At the DD-PBE0 on HSE06 geometries level, a Nb_Zr-Sc_Zr pair in m-zirconia (charge +1, spin 1/2, about C1 symmetry, nucleus: O with 2 Zr at 2.18 to 2.26 Å and 1 Sc at 2.20 Å, with the most spin) (remark: a lower, rearranged state exists) shows an isotropic ¹⁷O hyperfine coupling a of -40.2 MHz, an axial ¹⁷O hyperfine coupling b (A∥ = a + 2b) of -119 MHz, a quadrupole coupling eQVzz/h of ¹⁷O of -14.1 MHz and a net spin on the atom (in its Voronoi cell) of 0.807 electrons.